CsScNpSe5 (Cmcm) was studied in r2SCAN+rVV10, where its Se–Se nearest-neighbor distance equals 2.36 angstrom, its Sc–Se nearest-neighbor distance equals 2.69 angstrom, its Np–Se nearest-neighbor distance equals 2.89 angstrom and its Cs–Se nearest-neighbor distance equals 3.59 angstrom. HfPtZn11 (C2/m) was studied in r²SCAN, where its ε′(633 nm) equals -5.2 and its imaginary relative permittivity (2nk) at 633 nm equals 21. Within r2SCAN+rVV10, RbPuSe4 (P4/nbm) is found to have a VB1–VB2 splitting in the spin channel of the VBM of 0.00 eV. Sc2GaSi (P2_1/m) was studied in r²SCAN, where its Si 3p PDOS per atom integrated over occupied states equals 3.2 and its normalized first moment of the occupied Si 3p projected density of states about E_F equals -2.81 eV.